Calculated properties

Task: estimate the r2SCAN+rVV10 result for the reaction O-H* + Hf(MeCp)2Me(OMe) → O-Hf(MeCp)2(OMe)* + CH4 (Hf(MeCp)2Me(OMe) = methoxo(methyl)bis(methylcyclopentadienyl)hafnium) on methylated amorphous SiO2 (a model of SiOCH), with 2.8 Si-CH3 and 1.4 OH per nm² (1.45 nm² cell) (remark: this method missed its lab check on barriers; one patch of a glass that a learned potential made; the slab may have a lower form).
Answer: activation energy E<sub>a</sub> referenced to the adsorbed state 0.83 eV and transition-state energy referenced to the reactants at infinite separation -0.25 eV

Task: estimate the HSE06 result for the oxygen self-interstitial (O<sub>i</sub>) in zincite (ZnO) (charge +1, spin 1/2, about C1 symmetry, nucleus: O with 4 Zn at 1.92 to 1.99 Å, 2.82 Å from the atom with the most spin, mean of 2 alike).
Answer: Fermi contact hyperfine coupling a<sub>iso</sub> of ¹⁷O -6.34 MHz, ¹⁷O anisotropic HFCC A<sub>aniso</sub> (A∥ = A<sub>iso</sub> + 2A_aniso) -4.20 MHz, quadrupolar coupling constant χ of oxygen-17 -0.89 MHz, η<sub>Q</sub> 0.35, atomic spin population (Voronoi partitioning) 0.023 electrons and s contribution to the site's PAW-sphere spin magnetisation 0.001 electrons

Task: estimate the r²SCAN result for zinc at the Σ13 (320)[001] symmetric tilt boundary of face-centered cubic Cu (substituting for Cu 1.3 Å from the boundary plane, one solute atom per 0.69 nm²) (remark: this method missed its lab check).
Answer: E<sub>seg</sub> relative to a substitutional site in bulk Cu (negative if bound) -0.05 eV

Q: What does rev-vdW-DF2 give for the reaction Al(N(CH3)2)(Cp)* → Al(N(CH3)2)* + (Cp)* on Al-terminated Al3Ta(110) (remark: this method puts whole depositions too far uphill)?
A: The reaction energy at infinite separation of the adsorbed species is 0.64 eV.

Task: estimate the B2GP-PLYP-D3(BJ)//ωB97X-D3(BJ) result for the gas-phase ion-pair formation e⁻ + AlH(NH3) → Al(NH3)⁺ + H⁻ + e⁻ (remark: not checked against measurements).
Answer: thermochemical onset at 0 K 7.35 eV

Task: estimate the harmonic transition-state theory on r2SCAN+rVV10//rev-vdW-DF2 result for the reaction Mo((CH3)3CN)2(N(CH3)2)(NH3)* → Mo((CH3)3CN)2(N(CH3)2)* + NH3* on Mo/N-terminated β-Mo2N(001) (remark: the same calculation in rev-vdW-DF2 missed its lab check on barriers; the program warned about an electronic state; the barrier may be too low, as DFT didn't follow the whole path).
Answer: log₁₀ of the forward rate constant k<sub>f</sub> (s⁻¹) at 200 °C 11.5, log₁₀ of the forward rate constant k<sub>f</sub> (s⁻¹) at 300 °C 11.7, log₁₀ of the forward rate constant k<sub>f</sub> (s⁻¹) at 400 °C 11.8 and 300 °C reverse rate constant per site at unit coverages, log10(k/s⁻¹) 5.2

Task: estimate the r²SCAN result for Y on Si's site in 4H-SiC [P63mc] (4H polytype, quasi-cubic (k) Si site, charge -1).
Answer: off-centre shift of yttrium relative to the lattice site 0.06 Å

Q: What does HSE06 on r2SCAN geometries give for an O atom (neighbours Ga at 1.83 Å (which has 4 O), Zn at 1.95 Å (4 O), In at 2.10 Å (6 O); H at 2.20 Å; 2.2 Å from the defect) at interstitial H (charge 0; as H on metal; nearest metals Zn at 1.8 Å, Zn at 1.9 Å, Zn at 2.6 Å, Ga at 2.6 Å and Zn at 3.0 Å) in amorphous In-Ga-Zn-O (In:Ga:Zn = 2:1:3) (remark: a learned potential made the glass; the structure isn't a minimum in HSE06; this form is never the stable one in HSE06)?
A: The atomic s spin population ρ<sub>s</sub> in the PAW sphere is 0.003 electrons and the p spin population ρ<sub>p</sub> inside the atom's PAW sphere is 0.085 electrons.